Simulation summary

r2SCAN+rVV10 predicts that a surface Al atom (bonded to 3 N; 2.1 Å below the adsorbate-free surface's top heavy atom) beside intact adsorbed pyridine on AlN(0001) with a 3:4 ratio of adsorbed F to top-layer Al (surface coverage 1.00 nm⁻²) (remark: the slab has an unscreened polarization field; a bond of the surface opens) has a smallest bond length d(Al–N) of 1.82 Å and a distance from Al to its farthest bonded N neighbor of 1.83 Å.